First-principles data

- Pt4Ni3 [R3], neutral Ni vacancy, 28-atom cell: r2SCAN meta-GGA mean outward NN displacement Δr around the defect -0.021 angstrom, maximum change in position of a host atom 0.066 angstrom
- SrCuBiSe3(010) slab [P2_1/m], thickness t = 8.2 Å: HSE06 hybrid DFT specific surface energy 0.43 J/m2
- B2 CoGa [Pm-3m], substitutional tin impurity at the gallium site (Sn_Ga), 1 out of 16: GGA-PBEsol a-axis length 2.859 angstrom, avg. dopant–NN distance (8 neighbors) 2.525 angstrom, atomic volume change ΔΩ/Ω_0 1.997 %
- LaRhGa(100) slab [P4/nmm], thickness t = 8.6 Å: HSE06 hybrid DFT (remark: doubtful: it includes the strain energy of another functional's geometry) specific surface energy 1.03 J/m2
- Sr2IrGa2 [C2/m], neutral Ga vacancy (9-fold site), 30-atom cell: r2SCAN meta-GGA DOS within ~0.4 eV of E_F 0.630 states/eV per atom
- La4PdAg3 [P4/mmm]: PET-OMat-S (machine-learned potential) Voigt–Reuss–Hill shear modulus 12.17 GPa, VRH Young's modulus 33.87 GPa, elastic stiffness c11 73.63 GPa, elastic stiffness c12 41.16 GPa, elastic stiffness c13 41.83 GPa, elastic stiffness c33 70.90 GPa
- Sc2GaAl5N8 [Cm], neutral aluminum monovacancy (V_Al) (site 4 of 4), calculated in a cell of 64 atoms: r2SCAN meta-GGA total magnetization of the cell 3 Bohr magnetons, largest single-site spin moment (m_max) 0.625 Bohr magnetons
- HfAu2Al [P6_3/mmc]: r2SCAN+SOC (remark: doubtful: it includes the strain energy of another functional's geometry) formation energy per atom -0.56 eV atom⁻¹
- Sr2Sn2Bi(110) slab [Cmmm], thickness t = 4.4 Å: vdW-DF DOS within ~0.2 eV of E_F 1.142 states/eV per atom
- La2Ru2GeSi [P4mm]: r2SCAN meta-GGA a-axis length 4.290 angstrom, lattice constant c 7.132 angstrom
- YNi3AlB [P6/mmm], neutral yttrium monovacancy (V_Y) (next to 6 Al, 12 Ni and 2 Y), calculated in a cell of 36 atoms: r2SCAN meta-GGA mean outward NN displacement Δr around the defect -0.034 angstrom, maximum change in position of a host atom 0.321 angstrom
- Au4In2Sb [P2_1/m], neutral indium monovacancy (V_In) (8-fold site), 28-atom simulation cell, with respect to the elemental phases: HSE06 hybrid DFT (remark: doubtful: it includes the strain energy of another functional's geometry) defect formation enthalpy ΔH_f 1.00 eV
- lithium scandium tetrafluoride(001) slab [I4_1/a], thickness t = 7.5 Å: r2SCAN+rVV10 specific surface energy 0.67 J/m2
- Si2GeSn [Pmm2], substitutional bismuth impurity at the tin site (Bi_Sn) (next to 2 Ge and 2 Sn), 1 out of 8: HSE06 hybrid DFT substitution energy 0.97 eV
- ZrSn4S6Se4 [P3m1], substitutional phosphorus impurity at the sulfur site (P_S) (site 4 of 6), 1 out of 18: r2SCAN+rVV10 total magnetization of the cell 1 Bohr magnetons, largest single-site spin moment (m_max) 0.454 Bohr magnetons
- Sr2YCu3O6(101) slab [P4/mmm], thickness t = 10.7 Å: HSE06 hybrid DFT (remark: doubtful: it includes the strain energy of another functional's geometry) specific surface energy 0.88 J/m2